Computed values

Task: estimate the r2SCAN + SOC + Boltzmann transport with a constant mean free path result for the scandium gold silicide ScAuSi (space group P6̄m2, No. 187) (crystal structure from r2SCAN) (remark: not checked against measurements).
Answer: transverse orbital magnetoresistance Δρ/ρ at Bλ = 100 T nm (averaged over three axes) 1.2 %, transverse orbital magnetoresistance Δρ/ρ at Bλ = 1000 T nm (averaged over three axes) 80 %, three-axis-averaged longitudinal orbital magnetoresistance at Bλ = 100 T·nm 0.11 % and three-axis-averaged longitudinal orbital magnetoresistance at Bλ = 1000 T·nm 2.4 %

Q: What does r2SCAN + Boltzmann transport with a constant mean free path give for the strontium iridium phosphide SrIrP (space group P2₁3, No. 198) (crystal structure from r2SCAN) (remark: not checked against measurements)?
A: The transverse orbital magnetoresistance Δρ/ρ at Bλ = 100 T nm (averaged over three axes) is 0.75 %, the transverse orbital magnetoresistance Δρ/ρ at Bλ = 1000 T nm (averaged over three axes) is 40 %, the three-axis-averaged longitudinal orbital magnetoresistance at Bλ = 100 T·nm is 0.31 % and the three-axis-averaged longitudinal orbital magnetoresistance at Bλ = 1000 T·nm is 9.4 %.

Task: estimate the r2SCAN + SOC + Boltzmann transport with a constant mean free path result for the lithium palladium hydride LiPdH (space group P4/mmm, No. 123) (crystal structure from r2SCAN) (remark: not checked against measurements).
Answer: transverse orbital magnetoresistance Δρ/ρ at Bλ = 100 T nm (averaged over three axes) 0.18 %, transverse orbital magnetoresistance Δρ/ρ at Bλ = 1000 T nm (averaged over three axes) 9.3 %, three-axis-averaged longitudinal orbital magnetoresistance at Bλ = 100 T·nm 0.014 % and three-axis-averaged longitudinal orbital magnetoresistance at Bλ = 1000 T·nm 0.78 %

Q: What does r2SCAN + SOC + Boltzmann transport with a constant mean free path give for the barium palladium phosphide Ba₂PdP₃ (space group P2₁/c, No. 14) (r2SCAN-relaxed structure, a < b < c) (remark: not checked against measurements; without dispersion, so weakly bound layers or chains may lie too far apart)?
A: The transverse orbital magnetoresistance Δρ/ρ at Bλ = 100 T nm (averaged over three axes) is 4.1 %, the transverse orbital magnetoresistance Δρ/ρ at Bλ = 1000 T nm (averaged over three axes) is 91 %, the three-axis-averaged longitudinal orbital magnetoresistance at Bλ = 100 T·nm is 2.3 % and the three-axis-averaged longitudinal orbital magnetoresistance at Bλ = 1000 T·nm is 38 %.

Task: estimate the PBEsol + Boltzmann transport with a constant mean free path result for D024 HfPt₃ (space group P6₃/mmc, No. 194) (crystal structure from r2SCAN) (remark: not checked against measurements).
Answer: transverse orbital magnetoresistance Δρ/ρ at Bλ = 100 T nm (averaged over three axes) 1.6 %, transverse orbital magnetoresistance Δρ/ρ at Bλ = 1000 T nm (averaged over three axes) 74 %, three-axis-averaged longitudinal orbital magnetoresistance at Bλ = 100 T·nm 0.30 % and three-axis-averaged longitudinal orbital magnetoresistance at Bλ = 1000 T·nm 5.4 %

Task: estimate the PBEsol + Boltzmann transport with a constant mean free path result for the scandium nickel silicide ScNi₂Si₂ (space group I4/mmm, No. 139) (crystal structure from r2SCAN) (remark: not checked against measurements).
Answer: transverse orbital magnetoresistance Δρ/ρ at Bλ = 100 T nm (averaged over three axes) 0.73 %, transverse orbital magnetoresistance Δρ/ρ at Bλ = 1000 T nm (averaged over three axes) 25 %, three-axis-averaged longitudinal orbital magnetoresistance at Bλ = 100 T·nm 0.37 % and three-axis-averaged longitudinal orbital magnetoresistance at Bλ = 1000 T·nm 11 %

Task: estimate the PBEsol + Boltzmann transport with a constant mean free path result for La3Sn5 (space group Cmcm) (r2SCAN structure, axes b < a < c) (remark: not checked against measurements).
Answer: transverse orbital magnetoresistance Δρ/ρ at Bλ = 100 T nm (averaged over three axes) 5.2 %, transverse orbital magnetoresistance Δρ/ρ at Bλ = 1000 T nm (averaged over three axes) 93 %, three-axis-averaged longitudinal orbital magnetoresistance at Bλ = 100 T·nm 3.0 % and three-axis-averaged longitudinal orbital magnetoresistance at Bλ = 1000 T·nm 42 %

Task: estimate the HSE06 + Boltzmann transport with a constant mean free path result for RhSi (space group P21/c) (r2SCAN structure, axes a < b < c) (remark: not checked against measurements; its Fermi surface is small, so slight doping could change this greatly).
Answer: transverse orbital magnetoresistance Δρ/ρ at Bλ = 100 T nm (averaged over three axes) 1.4 %, transverse orbital magnetoresistance Δρ/ρ at Bλ = 1000 T nm (averaged over three axes) 100 %, three-axis-averaged longitudinal orbital magnetoresistance at Bλ = 100 T·nm 0.070 % and three-axis-averaged longitudinal orbital magnetoresistance at Bλ = 1000 T·nm 1.4 %

Task: estimate the r2SCAN + Boltzmann transport with a constant mean free path result for the Zr-Ga compound Zr₃Ga₅ (space group Cmcm, No. 63) (r2SCAN-relaxed structure, b < a < c) (remark: not checked against measurements).
Answer: transverse orbital magnetoresistance Δρ/ρ at Bλ = 100 T nm (averaged over three axes) 2.9 %, transverse orbital magnetoresistance Δρ/ρ at Bλ = 1000 T nm (averaged over three axes) 58 %, three-axis-averaged longitudinal orbital magnetoresistance at Bλ = 100 T·nm 1.4 % and three-axis-averaged longitudinal orbital magnetoresistance at Bλ = 1000 T·nm 23 %

Task: estimate the PBEsol + Boltzmann transport with a constant mean free path result for the Y-Au compound YAu (space group Cmcm, No. 63) (after r2SCAN structural relaxation, unit cell with a < c < b) (remark: not checked against measurements).
Answer: transverse orbital magnetoresistance Δρ/ρ at Bλ = 100 T nm (averaged over three axes) 1.6 %, transverse orbital magnetoresistance Δρ/ρ at Bλ = 1000 T nm (averaged over three axes) 43 %, three-axis-averaged longitudinal orbital magnetoresistance at Bλ = 100 T·nm 0.86 % and three-axis-averaged longitudinal orbital magnetoresistance at Bλ = 1000 T·nm 18 %

Task: estimate the LAK + Boltzmann transport with a constant mean free path result for FeB-type YPt (relaxed using the r2SCAN functional, b the shortest axis and a the longest) (remark: not checked against measurements).
Answer: transverse orbital magnetoresistance Δρ/ρ at Bλ = 100 T nm (averaged over three axes) 1.8 %, transverse orbital magnetoresistance Δρ/ρ at Bλ = 1000 T nm (averaged over three axes) 53 %, three-axis-averaged longitudinal orbital magnetoresistance at Bλ = 100 T·nm 1.1 % and three-axis-averaged longitudinal orbital magnetoresistance at Bλ = 1000 T·nm 21 %

Task: estimate the LAK + Boltzmann transport with a constant mean free path result for the Li-Cu-Sn compound LiCu₂Sn (space group P6₃/mmc, No. 194) (crystal structure from r2SCAN) (remark: not checked against measurements).
Answer: transverse orbital magnetoresistance Δρ/ρ at Bλ = 100 T nm (averaged over three axes) 1.3 %, transverse orbital magnetoresistance Δρ/ρ at Bλ = 1000 T nm (averaged over three axes) 23 %, three-axis-averaged longitudinal orbital magnetoresistance at Bλ = 100 T·nm 0.40 % and three-axis-averaged longitudinal orbital magnetoresistance at Bλ = 1000 T·nm 6.7 %

Task: estimate the LAK + Boltzmann transport with a constant mean free path result for the Ba-Pb compound Ba₅Pb₃ (space group I4/mcm, No. 140) (crystal structure from r2SCAN) (remark: not checked against measurements; the structure isn't fully relaxed).
Answer: transverse orbital magnetoresistance Δρ/ρ at Bλ = 100 T nm (averaged over three axes) 1.6 %, transverse orbital magnetoresistance Δρ/ρ at Bλ = 1000 T nm (averaged over three axes) 83 %, three-axis-averaged longitudinal orbital magnetoresistance at Bλ = 100 T·nm 0.19 % and three-axis-averaged longitudinal orbital magnetoresistance at Bλ = 1000 T·nm 2.9 %

Task: estimate the r2SCAN + Boltzmann transport with a constant mean free path result for D019 Mg₀.₂₅Cd₀.₇₅ (crystal structure from r2SCAN) (remark: not checked against measurements).
Answer: transverse orbital magnetoresistance Δρ/ρ at Bλ = 100 T nm (averaged over three axes) 5.3 %, transverse orbital magnetoresistance Δρ/ρ at Bλ = 1000 T nm (averaged over three axes) 110 %, three-axis-averaged longitudinal orbital magnetoresistance at Bλ = 100 T·nm 2.9 % and three-axis-averaged longitudinal orbital magnetoresistance at Bλ = 1000 T·nm 41 %

Task: estimate the HSE06 + Boltzmann transport with a constant mean free path result for the Hf-Pd compound Hf₂Pd (space group I4/mmm, No. 139) (crystal structure from r2SCAN) (remark: not checked against measurements).
Answer: transverse orbital magnetoresistance Δρ/ρ at Bλ = 100 T nm (averaged over three axes) 0.54 %, transverse orbital magnetoresistance Δρ/ρ at Bλ = 1000 T nm (averaged over three axes) 21 %, three-axis-averaged longitudinal orbital magnetoresistance at Bλ = 100 T·nm 0.28 % and three-axis-averaged longitudinal orbital magnetoresistance at Bλ = 1000 T·nm 11 %

Task: estimate the PBEsol + Boltzmann transport with a constant mean free path result for the Sc-Cu compound ScCu₂ (space group I4/mmm, No. 139) (crystal structure from r2SCAN) (remark: not checked against measurements).
Answer: transverse orbital magnetoresistance Δρ/ρ at Bλ = 100 T nm (averaged over three axes) 0.51 %, transverse orbital magnetoresistance Δρ/ρ at Bλ = 1000 T nm (averaged over three axes) 20 %, three-axis-averaged longitudinal orbital magnetoresistance at Bλ = 100 T·nm 0.24 % and three-axis-averaged longitudinal orbital magnetoresistance at Bλ = 1000 T·nm 11 %

Q: What does r2SCAN + SOC + Boltzmann transport with a constant mean free path give for the Sr-Au-Ga compound Sr₂Au₆Ga₃ (space group R3̄c, No. 167) (crystal structure from r2SCAN) (remark: not checked against measurements)?
A: The transverse orbital magnetoresistance Δρ/ρ at Bλ = 100 T nm (averaged over three axes) is 4.0 %, the transverse orbital magnetoresistance Δρ/ρ at Bλ = 1000 T nm (averaged over three axes) is 98 %, the three-axis-averaged longitudinal orbital magnetoresistance at Bλ = 100 T·nm is 2.1 % and the three-axis-averaged longitudinal orbital magnetoresistance at Bλ = 1000 T·nm is 34 %.

Task: estimate the HSE06 + Boltzmann transport with a constant mean free path result for Zr2PbC (space group P63/mmc) (r2SCAN structure) (remark: not checked against measurements).
Answer: transverse orbital magnetoresistance Δρ/ρ at Bλ = 100 T nm (averaged over three axes) 1.3 %, transverse orbital magnetoresistance Δρ/ρ at Bλ = 1000 T nm (averaged over three axes) 36 %, three-axis-averaged longitudinal orbital magnetoresistance at Bλ = 100 T·nm 0.67 % and three-axis-averaged longitudinal orbital magnetoresistance at Bλ = 1000 T·nm 11 %

Q: What does r2SCAN + Boltzmann transport with a constant mean free path give for the scandium ruthenium carbide ScRu₃C (space group Pm3̄m, No. 221) (crystal structure from r2SCAN) (remark: not checked against measurements)?
A: The transverse orbital magnetoresistance Δρ/ρ at Bλ = 100 T nm (averaged over three axes) is 0.55 %, the transverse orbital magnetoresistance Δρ/ρ at Bλ = 1000 T nm (averaged over three axes) is 27 %, the three-axis-averaged longitudinal orbital magnetoresistance at Bλ = 100 T·nm is 0.062 % and the three-axis-averaged longitudinal orbital magnetoresistance at Bλ = 1000 T·nm is 0.97 %.

Task: estimate the LAK + Boltzmann transport with a constant mean free path result for the Pt-In compound Pt₃In₇ (space group Im3̄m, No. 229) (crystal structure from r2SCAN) (remark: not checked against measurements).
Answer: transverse orbital magnetoresistance Δρ/ρ at Bλ = 100 T nm (averaged over three axes) 4.2 %, transverse orbital magnetoresistance Δρ/ρ at Bλ = 1000 T nm (averaged over three axes) 68 %, three-axis-averaged longitudinal orbital magnetoresistance at Bλ = 100 T·nm 2.6 % and three-axis-averaged longitudinal orbital magnetoresistance at Bλ = 1000 T·nm 38 %

Q: What does PBEsol + Boltzmann transport with a constant mean free path give for MnP-type PtGe (r2SCAN-relaxed structure, b < a < c) (remark: not checked against measurements)?
A: The transverse orbital magnetoresistance Δρ/ρ at Bλ = 100 T nm (averaged over three axes) is 1.2 %, the transverse orbital magnetoresistance Δρ/ρ at Bλ = 1000 T nm (averaged over three axes) is 37 %, the three-axis-averaged longitudinal orbital magnetoresistance at Bλ = 100 T·nm is 0.49 % and the three-axis-averaged longitudinal orbital magnetoresistance at Bλ = 1000 T·nm is 9.9 %.

Q: What does r2SCAN + SOC + Boltzmann transport with a constant mean free path give for the Pd-Bi compound Pd₅Bi₂ (space group C2/m, No. 12) (relaxed using the r2SCAN functional, b the shortest axis and a the longest) (remark: not checked against measurements)?
A: The transverse orbital magnetoresistance Δρ/ρ at Bλ = 100 T nm (averaged over three axes) is 2.6 %, the transverse orbital magnetoresistance Δρ/ρ at Bλ = 1000 T nm (averaged over three axes) is 65 %, the three-axis-averaged longitudinal orbital magnetoresistance at Bλ = 100 T·nm is 1.5 % and the three-axis-averaged longitudinal orbital magnetoresistance at Bλ = 1000 T·nm is 27 %.

Task: estimate the PBEsol + Boltzmann transport with a constant mean free path result for the barium cadmium germanide BaCdGe (space group P6₃/mmc, No. 194) (crystal structure from r2SCAN) (remark: not checked against measurements).
Answer: transverse orbital magnetoresistance Δρ/ρ at Bλ = 100 T nm (averaged over three axes) 2.1 %, transverse orbital magnetoresistance Δρ/ρ at Bλ = 1000 T nm (averaged over three axes) 100 %, three-axis-averaged longitudinal orbital magnetoresistance at Bλ = 100 T·nm 0.13 % and three-axis-averaged longitudinal orbital magnetoresistance at Bλ = 1000 T·nm 2.7 %

Task: estimate the r2SCAN + Boltzmann transport with a constant mean free path result for the Y-Pd-Pb compound YPdPb (space group P6̄2m, No. 189) (crystal structure from r2SCAN) (remark: not checked against measurements).
Answer: transverse orbital magnetoresistance Δρ/ρ at Bλ = 100 T nm (averaged over three axes) 1.4 %, transverse orbital magnetoresistance Δρ/ρ at Bλ = 1000 T nm (averaged over three axes) 43 %, three-axis-averaged longitudinal orbital magnetoresistance at Bλ = 100 T·nm 0.53 % and three-axis-averaged longitudinal orbital magnetoresistance at Bλ = 1000 T·nm 16 %